Pm-3m SrTiO3(100) on P4/nmm BiOI(001); r2SCAN+rVV10; interfacial work of separation: 0.405 J/m²; shortest distance across the interface: 3.15 Å; dipole potential step across the interface: 0.773 eV
HfTe2(0001) deposited on NiAl(111); r2SCAN+rVV10; interfacial work of separation: 1.34 J/m²; shortest distance across the interface: 2.48 Å; work function difference (film minus the substrate): 0.503 eV
triclinic LiGeTe2 [P-1, no. 2], partner: Ag(111), face: (1 0 0); a learned potential, on a structure that it relaxed and DFT didn't; MLIP work of adhesion Wad with Ag(111) (MLIP-relaxed structure, no DFT relaxation): 0.76 J/m²; wetting ratio Wad/2γ with Ag(111) (ML potential at its own optimized geometry, not DFT-optimized): 0.31; γ_int with Ag(111) (MLIP energy and relaxation, not DFT-relaxed): 0.72 J/m²
IrO2(110) contact on YPtSb(110); r2SCAN+rVV10 with HSE06 band edges (remark: this method failed a lab check: a barrier's change between two metals on one substrate); Schottky barrier Φn: 0.530 eV; Schottky barrier Φp: 0.112 eV
rhombohedral InSe(0001) deposited on RbHoSe2(11-20), coincidence cell 2; r2SCAN+rVV10; interfacial work of separation: 0.261 J/m²; shortest distance across the interface: 3.27 Å; dipole potential step across the interface: 0.308 eV
I-42d MgGeP2(110) on Pnma YScO3(100); r2SCAN+rVV10 with HSE06 band edges; valence band offset of the film with respect to the substrate: 2.56 eV; conduction band offset of the film with respect to the substrate: -1.66 eV
junction between La0.5Bi0.5Ga0.5Y0.5O3 and KTaO3, pseudomorphic on KTaO3(001); a dielectric-dependent hybrid + SOC (remark: this method failed a lab check: barrier for electrons); conduction band offset of the second layer with respect to the first layer: -1.09 eV
AgGaSe2(101)/ZnSe(110) heterojunction; r2SCAN+rVV10 with HSE06 band edges; valence band offset of the film with respect to the substrate: 0.0756 eV; conduction band offset of the film with respect to the substrate: -0.877 eV
phosphorene on MoTe2; HSE06 with r2SCAN's spin-orbit shift; calculated Eg(bottom layer): 1.37 eV; calculated Eg(top layer): 1.55 eV
Si(100) contacted by CoAl; r2SCAN with HSE06 band edges (remark: this method failed a lab check: a barrier's change between two nitrides or other such compounds on Si or Ge); Schottky barrier Φn: 0.595 eV; Schottky barrier Φp: 0.524 eV
Fd-3m Gd2Ti2O7(100) on Fm-3m SrO(100); r2SCAN+rVV10 with HSE06 band edges (remark: 4f levels left out); valence band offset of the film with respect to the substrate: -0.680 eV; conduction band offset of the film with respect to the substrate: -0.964 eV
F-43m GaN(110) on Fm-3m BaF2(110), fit 2; r2SCAN+rVV10 with HSE06 band edges; valence band offset of the film with respect to the substrate: 3.68 eV; conduction band offset of the film with respect to the substrate: -2.15 eV
junction between CdSe and GaSb, pseudomorphic on GaSb(110); HSE06 + SOC; valence band offset of the first layer with respect to the second layer: -1.47 eV; calculated Eg(first layer): 1.39 eV; calculated Eg(second layer): 0.593 eV
Ba3V2O8(0001) deposited on MgCl2(0001); r2SCAN+rVV10; interfacial work of separation: 0.209 J/m²; shortest distance across the interface: 3.34 Å; dipole potential step across the interface: -0.0593 eV
Fm-3m ZrO2(111) on Pnma SrV2O6(100); r2SCAN+rVV10; interfacial work of separation: 0.339 J/m²; shortest distance across the interface: 2.28 Å; dipole potential step across the interface: 0.604 eV
AlAsO4(01-12) deposited on trigonal SiO2(01-11); r2SCAN+rVV10; shortest distance across the interface: 1.59 Å